With r²SCAN, we obtain for intermetallic Au2SnBi2 in P2_1/m, #11 a length of lattice vector a of 5.778 angstrom, a unit-cell edge length b of 4.319 angstrom, a cell length c of 10.84 angstrom, a density of 11.43 g/cm3, an average nearest-neighbour interatomic distance of 2.786 angstrom and a conventional unit cell angle β of 91.00 °. With r²SCAN, we obtain for the (110) intermetallic HfMnIr2 surface in Fm-3m, #225 (4.4 Å film) an electron work function of 4.29 eV. Calculations on lutetium scandate in Pnma, #62 with GGA-PBEsol yield a cell volume per atom of 11.7 A^3/atom. Calculations on a sheet of Ga2SeS in P2/m (1 layer) with r²SCAN+D3(BJ) yield an E_vac − E_VBM of 6.19 eV.